Q: What does HSE06 give for TiP4 (C2/m)?
A: The density of states within about 0.2 eV of the Fermi level is 0.405 states/eV per atom.

Task: estimate the DD-RSH-CAM result for Al2SSe2 (Imm2) (on the lattice of Ga2SSe2).
Answer: calculated smallest direct gap 3.772 eV

Task: estimate the PBEsol+DMFT result for L12 TiPt3 (+2% uniaxial strain along [111]).
Answer: largest lasting moment of a d shell in the paramagnet 0.098 μB, largest instantaneous moment of a d shell 1.554 μB and mass enhancement of the quasiparticles 1.078

Task: estimate the WC result for SrZrSeO6 (P312, No. 149) (on the lattice of SrZrTeO6).
Answer: calculated smallest direct gap 1.778 eV

Task: estimate the r2SCAN result for ZrPtGe (F-43m) (at 3 GPa).
Answer: lattice constant a 6.133 Å, density 10.34 g/cm³, mean distance to the nearest neighbour 2.656 Å, shortest distance from Zr to its first shell of neighbours 2.656 Å, longest distance from Zr to its first shell of neighbours 2.656 Å and change in volume -1.806 %

Q: What does PBEsol give for NaGaGeSe3S (P1)?
A: The longitudinal speed of sound in a polycrystal is 2.971 km/s, the transverse speed of sound in a polycrystal is 1.566 km/s and the elastic Debye temperature is 175.0 K.

Q: What does PET-OMat-S (machine-learned potential) give for NaAlSe2 (C2/c)?
A: The formation energy is -1.04 eV per atom.

Task: estimate the r2SCAN+D3(BJ)-ATM result for Li2TiCl6 (R-3, No. 148) (on the lattice of Li2HfCl6).
Answer: calculated band gap 2.46 eV

Q: What does PET-MAD-S 1.6 (machine-learned potential) give for Pb4Se3Te (R-3m, No. 166) (remark: without LO-TO splitting)?
A: The highest zone-center phonon is 149 cm⁻¹.

Task: estimate the PET-OMat-S (machine-learned potential) result for CdHg2ZnTe4 (P-4m2, No. 115) (+1% biaxial strain in the (110) plane) (remark: without LO-TO splitting).
Answer: highest zone-center phonon 163 cm⁻¹

Q: What does SevenNet-0 (machine-learned potential) give for AgNi2In (P63/mmc, No. 194)?
A: The bulk modulus is 112 GPa.

Task: estimate the PBEsol result for LiMgTlF4 (I4mm).
Answer: calculated band gap 3.62 eV

Q: What does HSE06 give for TiSi4C5 (I-4, No. 82)?
A: The volume is 10.8 Å³ per atom.

Task: estimate the HSE06 result for Si2CGe (I-42d) (-2.25% biaxial strain in the (001) plane).
Answer: calculated smallest direct gap 1.330 eV

Q: What does HSE06 give for ScZrCu2 (P4mm, No. 99)?
A: The elastic Debye temperature is 331.8 K.

Q: What does PBEsol give for MgSeO4 (Cmcm)?
A: The volume is 12.2 Å³ per atom.

Task: estimate the optB88-vdW result for YHCl2 (P63/mmc).
Answer: lowest optical phonon at the zone centre (negative if imaginary) 26.44 cm⁻¹

Q: What does r2SCAN give for GeSi10C (P3m1, No. 156) (-1% biaxial strain in the (0001) plane)?
A: The lattice constant a is 3.714 Å, the lattice constant c is 18.52 Å, the density is 2.743 g/cm³, the mean distance to the nearest neighbour is 2.235 Å, the shortest distance from C to its first shell of neighbours is 1.912 Å and the longest distance from C to its first shell of neighbours is 1.912 Å.

Q: What does PET-MAD-S 1.6 (machine-learned potential) give for Ba4SeTe3 (Cmmm, No. 65) (remark: without LO-TO splitting)?
A: The highest zone-center phonon is 117 cm⁻¹.

Q: What does HSE12 give for TaAuAl (P63/mmc, No. 194)?
A: The elastic constant C33 is 302.9 GPa, the elastic constant C44 is 84.34 GPa, the Poisson's ratio (Hill average) is 0.300, the longitudinal speed of sound in a polycrystal is 4.702 km/s, the transverse speed of sound in a polycrystal is 2.513 km/s and the elastic Debye temperature is 328.2 K.

Task: estimate the SCAN result for hexagonal VSi2 (+1% biaxial strain in the (11-20) plane).
Answer: density of states within about 0.2 eV of the Fermi level 0.552 states/eV per atom, energy relative to the unstrained cell 4.147 meV/atom and mean in-plane stress, positive in tension 4.813 GPa

Q: What does LDA give for Rb2NaAgTiS4 (C222, No. 21)?
A: The volume is 25.8 Å³ per atom.

Q: What does DD-RSH-CAM give for Ba3SrNb2O9 (P-3m1)?
A: The calculated band gap is 5.75 eV.

Task: estimate the HISS result for D022 NbAl3 (I4/mmm, No. 139).
Answer: density of states within about 0.4 eV of the Fermi level 0.109 states/eV per atom and highest zone-centre vibration of the computed cell 373.5 cm⁻¹